DFT results

## interstitial O at the asymmetric 52.2° grain boundary (3 -4 0)/(2 -11 10) (Σ75) in bcc Mo, site ranked 2 of 142 from the most stable by a learned potential, 0.67 solute atoms per nm²
LAK + Landauer transport results
remark: the same calculation in r2SCAN missed its lab check on pure metals' clean boundaries
increase in resistance-area product over the clean boundary: 0.016 fΩ m²
area-normalized resistance: 1.02 fΩ m²
mean probability of electron backscattering into the (3 -4 0) grain for incidence from that grain: 53.9 %
mean probability of electron backscattering into the (2 -11 10) grain for incidence from that grain: 53.2 %
conductance per area from the Landauer formula: 0.5277 ×10¹⁵ S/m²

## reaction Ru(MeCp)* → Ru(cyclo[C(CH2)CHCHCHCH])* + H* on Ru(0001)
harmonic transition-state theory on RPBE//rev-vdW-DF2 results
lg(k_fwd/s⁻¹) at 200 °C: 1.8
lg(k_fwd/s⁻¹) at 300 °C: 3.6
lg(k_fwd/s⁻¹) at 400 °C: 4.9
log10 of the reverse rate constant in s⁻¹ at 300 °C, per site at unit coverages: 7.7